amorphous Al2O3 with 7.2 OH/nm², reaction Mo(CO)6 → Mo(CO)5* + CO at a full inhibitor layer of bis(dimethylamino)dimethylsilane (bound by SiMe2(NMe2)2 + H* → SiC4H12N* + C2H7N; 1.8 per nm²), 1.11 nm² cell, gas at 10 Pa by transition-state theory on r2SCAN+rVV10 (remark: not checked against measurements; one patch of a glass that a learned potential made; the slab has a lower form; with estimated vibrations) => log10(r_net / s⁻¹) per site at 150 °C, competing reactions neglected -13.5, log10(r_net / s⁻¹) per site at 250 °C, competing reactions neglected -11.1, log10(r_net / s⁻¹) per site at 350 °C, competing reactions neglected -9.4
amorphous Si3N4 surface with 4.3 NH2 nm⁻² and 4.3 NH nm⁻², reaction [C2H3O2]* + HfI4 → I* + [C2H3O2]HfI3 at a full inhibitor layer of acetic acid (bound by AcOH + NH2* → C2H3O2* + NH3; 4.3 per nm²), less one molecule per cell,, 1.16 nm² cell, gas at 10 Pa by transition-state theory on HSE06-D3(BJ)//r2SCAN+rVV10 (remark: not checked against measurements; its edge-sharing tetrahedra may be unusually reactive; one patch of a glass that a learned potential made; the slab has a lower form; with estimated vibrations) => log10(r_net / s⁻¹) per site at 150 °C, competing reactions neglected -20.3, log10(r_net / s⁻¹) per site at 250 °C, competing reactions neglected -14.0, log10(r_net / s⁻¹) per site at 350 °C, competing reactions neglected -9.6